Computed values

We ran r2SCAN + SOC on MnPt6Sb (space group P4/mmm) and found that its m_orb(Mn) for M ∥ c is 0.027 μB and its Mn orbital moment for magnetization along [110] is 0.026 μB.